Calculated properties

formula	symmetry	case	method	remark	result
CGe3Y5(10-12)	P63/mcm	terminated by half a layer of C over Ge	r²SCAN	-	surface formation energy 1.1 J/m²
AlP1−xNx (x = 0.077)	F-43m	random mixed crystal	HSE06	-	calculated SOC-corrected band gap 2.13 eV; calculated band gap bowing parameter 4.43 eV
ordered Ba0.8Ca0.2S(10-17)	R-3m	terminated by half a layer of Ca over S, from the bulk band edges	HSE06	-	ionization potential 4.8 eV
SrGa0.4Al3.6O7	C2/c	random mixed crystal	HSE06	-	calculated band gap 5.4 eV
GaP	-	Mg–O defect pair (MgGa–OP)	HSE06	shallow levels aren't counted	most positive stable charge state 0 e; lowest stable q -2 e
B2BiFO4	P32	Be-on-B substitution (BeB), position 3a, x/a = 0.02, y/b = 0.4, z/c = 0.45	r²SCAN with HSE06 band edges	further charges may be stable	ZPL (e⁻ capture at q = 0) 4.70 eV; relaxation energy E_rel (electron capture, initial charge 0) 1.37 eV; average phonon energy for electron capture in charge state 0 63 meV; lower bound on the Huang–Rhys factor S for electron capture in charge state 0 21.7; classical nonradiative multiphonon (NMP) barrier for electron capture in charge state 0 2.02 eV; PL peak position for radiative electron capture by the 0 charge state 3.33 eV
Sc2MgPd4Al	P4/mmm	(001) surface, ending in 2 Pd over ScAl	r²SCAN	-	vacuum work function 4.6 eV
FNaO4PY(110)	C2/m	terminated by F over O	r²SCAN	-	energy of filled surface states above the top of the valence band 0.18 eV; surface LUMO depth below the bulk conduction band minimum 0.74 eV; mean tensile surface stress (τ11 + τ22)/2 0.7 N/m
AlH4Na(112)	I41/a	terminated by H over H	r²SCAN	-	surface formation energy 0.2 J/m²
Al4AuCaGe2(10-14)	R-3m	terminated by Al over Al and Ge	r²SCAN	-	outward relaxation of surface Al atoms relative to the slab center -0.25 angstrom
PtSiZr	Pnma	dilute P dopant	r²SCAN	it replaces Si; with a chemical potential of -1.29 eV for the replaced atom	heat of solution with respect to the pure elemental solute -1.27 eV
c-In2O3	-	C–Hf defect pair (CO–HfIn)	r²SCAN	the host may rearrange around C_O–Hf_In(+5); C_O–Hf_In(+5) may not be converged	metastable charge-state transition level (+6/+5) referenced to the VBM -0.17 eV; metastable charge-state transition level (+5/+4) referenced to the VBM 1.13 eV